Cs₂LiVI₆ in #164, +3% uniaxial strain along [0001] | WC | density of electronic states g(E) within roughly 0.2 eV on either side of the Fermi level: 0.711 states/eV per atom | degree of spin polarisation around EF: 100 % | maximum site-projected spin moment: 1.883 μ_B
MnAl in #221, +0.5% biaxial strain in the (110) plane | LDA | density of electronic states g(E) within roughly 0.2 eV on either side of the Fermi level: 1.204 states/eV per atom | average electron speed at the Fermi level: 2.310 10⁵ m/s | degree of spin polarisation around EF: -75.89 % | maximum site-projected spin moment: 1.887 μ_B; vs measured: unstrained MnAl (τ, P4/mmm): ordered moment = 1.94 μB (for Mn)